First-principles data

formula  symmetry  system  theory  remark  ballistic Landauer conductance per unit width at μ − EF = -0.2 eV [G₀/nm]  ballistic Landauer conductance per unit width at μ − EF = -0.1 eV [G₀/nm]  ballistic Landauer conductance per unit width at μ − EF = +0.1 eV [G₀/nm]  ballistic Landauer conductance per unit width at μ − EF = +0.2 eV [G₀/nm]
titanium  P6_3/mmc  free-standing 5.1 nm thick (0001) film, 22 atomic layers, 300 K, current along [1-100]  r2SCAN meta-GGA  not checked against measurements; magnetic here, unlike the bulk, perhaps spuriously; functionals differ widely on its moments  34.3  35.4  43.6  56.3